Calculated properties

Formula  Space group  System  Functional  Result
ordered AlP0.6As0.4  C2, #5  -  DFT-r2SCAN  cell parameter a 12.42 angstrom; lattice parameter b 5.557 angstrom; cell parameter along the c axis 8.784 angstrom; crystal density 2.925 g/cm³; average nearest-neighbor distance ⟨d_NN⟩ 2.390 angstrom; ∠(a, c) of the conventional cell 135.0 °
ordered Ba2AsCl0.5I0.5  P2/m, #10  Br incorporated on the Cl sublattice, on 1 of 4 sublattice sites  GW (G₀W₀@r²SCAN)  calculated largest E_g near the Fermi energy 1.948 eV; calculated gap between the highest occupied and lowest unoccupied levels 1.948 eV
hexagonal PZr  P6_3/mmc, #194  Hf incorporated on the Zr sublattice, on 1 of 16 sublattice sites  SCAN  density of electronic states g(E) within roughly 0.4 eV on either side of the Fermi level 0.295 states/eV per atom
AsCu4Ge3La2  P4mm, #99  -  HSEsol  density of electronic states g(E) within roughly 0.4 eV on either side of the Fermi level 0.145 states/eV per atom